DFT results

[r²SCAN with spin-orbit coupling] Al31Bi2Sb15As16 in P1: spin splitting at the valence edge in r2SCAN = 26 meV, linear coefficient of the valence edge's spin splitting in r2SCAN = 0.30 eV Å, share of Rashba's pattern in the valence edge's spins in r2SCAN = 45 %, share of the valence edge's spins on one axis in r2SCAN = 87 %, overall share of the valence edge's spins on one axis in r2SCAN = 86 %